With r²SCAN+rVV10, we obtain for a surface Co atom (bonded to 9 Co, and to C of the adsorbate; level with the adsorbate-free surface's top heavy atom) beside intact adsorbed PhSH on uncovered (0001) face of cobalt (coverage 1.19 × 10¹⁴ cm⁻²) (remark: at best metastable, as a reacted form is lower) a smallest bonded Co–Co distance of 2.38 Å, a longest Co–Co bond length of 2.54 Å and a bond length between surface Co and adsorbate C of 2.03 Å.